DFT results

NdPt2Si2 [I4/mmm] | LDA | magnetization M: 0.68 μB per atom
Eu [P63/mmc] | PBEsol | single-crystal elastic constant C13: 4.55 GPa | single-crystal elastic constant C33: 40.32 GPa | single-crystal elastic constant C44: 11.62 GPa | maximum spin magnetic moment on a single atom: 7.306 μB | isotropic Poisson ratio (VRH): 0.196 | polycrystalline longitudinal sound velocity: 2.206 km/s [observed: Eu (Im-3m): Poisson's ratio = 0.152 (298 K), longitudinal speed of sound = 1.931 km/s (293 K); Eu (bcc, Im-3m): ordered moment = 5.9 μB (for Eu, helicoidal structure)]
MnFe4Al3 [P4/mmm], ε_[001] = +1%, uniaxial | HSE06 | magnetization M: 1.89 μB per atom
Zr2Ti5C3N4 [R3m] | PBEsol | average DOS within approximately ±0.4 eV of the Fermi level: 0.310 states/eV per atom
Fe6GaGe [P-6m2] | optB88-vdW | calculated bandgap: 0.00 eV
Cd2Hg3S2Te3 [Cm] | B3PW91 | calculated bandgap: 0.49 eV
Ga2InB2As5 [Imm2] | MACE-MPA-0 (machine-learned potential) | average volume per atom: 20.4 Å^3/atom
AuGeSb [F-43m], ε_[110] = +2%, uniaxial | r²SCAN-L | average DOS within approximately ±0.2 eV of the Fermi level: 0.282 states/eV per atom | Fermi-surface average of vF: 7.229 10⁵ m/s | elastic strain energy: 0.826 meV per atom | applied uniaxial stress (σ > 0 for tension): 0.604 GPa